Computed values

Compound & System & Method & Remark & Initial-state contribution to the O 1s binding energy shift from the average over O atoms in the defect-free film [eV] & ΔE$_{B}$(O 1s, initial state) with respect to the same site in the defect-free cell [eV] \\
\hline
amorphous mixed oxide of indium, gallium and zinc in the atomic proportions 2:3:1 & O atom (bonded to 2 In, 1 Ga and 1 Zn; 3.25 Å from the defect) at an O vacancy with one H 2.9 Å away (charge -1; as H on metal; the missing O was bonded to 2 In and 2 Ga; the metals nearest to the vacant site are Zn at 0.9 Å, In at 2.2 Å, In at 2.4 Å, Ga at 2.6 Å and Zn at 3.4 Å) & r²SCAN & not checked against measurements; a learned potential made the glass; metals trap two of the electrons, and in HSE06 such forms are almost never as stable as charge +1; without the cell's charged background, about 0.2 eV higher per unit of positive charge; with the core hole its sign may differ & 0.07 & -0.57 \\